{"compound": "Ti₃MoCN", "space_group": "Imm2", "system": "+3% uniaxial strain along [010]", "method": "r2SCAN meta-GGA", "distance from N to its farthest first-shell neighbor [angstrom]": 2.193, "mean transverse strain ε_trans [%]": -0.606}
{"compound": "TiMoN", "space_group": "Imma", "system": "-1% uniaxial strain along [010]", "method": "DFT (PBEsol)", "distance from N to its farthest first-shell neighbor [angstrom]": 2.106, "mean transverse strain ε_trans [%]": 0.392}
{"compound": "TaNbN₂", "space_group": "Imm2", "method": "DFT (PBEsol)", "distance from N to its farthest first-shell neighbor [angstrom]": 2.219}
{"compound": "Sc₇AlN₈", "space_group": "C2/m", "system": "+1.5% uniaxial strain along [010]", "method": "DFT (PBEsol)", "distance from N to its farthest first-shell neighbor [angstrom]": 2.277, "mean transverse strain ε_trans [%]": -0.285}
{"compound": "In₆AlBN₂P₆", "space_group": "Imm2", "system": "+0.75% uniaxial strain along [010]", "method": "DFT (PBE)", "distance from N to its farthest first-shell neighbor [angstrom]": 2.256, "mean transverse strain ε_trans [%]": -0.209}
{"compound": "YIn₂N₃", "space_group": "Immm", "method": "DFT (PBE)", "distance from N to its farthest first-shell neighbor [angstrom]": 2.424}
{"compound": "YSc2In2N5", "space_group": "Immm", "method": "DFT (PBEsol)", "distance from N to its farthest first-shell neighbor [angstrom]": 2.342}
{"compound": "Hf₂Ti₃N₅", "space_group": "C2/m", "system": "+1% biaxial strain in the (001) plane", "method": "r2SCAN meta-GGA", "distance from N to its farthest first-shell neighbor [angstrom]": 2.229, "ε⊥ (normal to the (001) plane) [%]": -0.634}
{"compound": "Nb₈C₅N", "space_group": "Cmmm", "system": "-1% biaxial strain in the (010) plane", "method": "DFT-LDA", "distance from N to its farthest first-shell neighbor [angstrom]": 2.160, "ε⊥ (normal to the (010) plane) [%]": 0.570}
{"compound": "CrW₃C₂N₂", "space_group": "Fmm2", "system": "+1.2% biaxial strain in the (001) plane", "method": "DFT (PBEsol)", "distance from N to its farthest first-shell neighbor [angstrom]": 2.199, "ε⊥ (normal to the (001) plane) [%]": -0.650}
{"compound": "Y₂Sc₂InN₅", "space_group": "I4mm", "system": "-1% biaxial strain in the (001) plane", "method": "DFT (PBEsol)", "remark": "doubtful", "distance from N to its farthest first-shell neighbor [angstrom]": 2.641}
{"compound": "InAlNSb", "space_group": "Pm", "system": "-0.8% biaxial strain in the (001) plane", "method": "PBE+D3(BJ)", "distance from N to its farthest first-shell neighbor [angstrom]": 1.925, "ε⊥ (normal to the (001) plane) [%]": 2.414}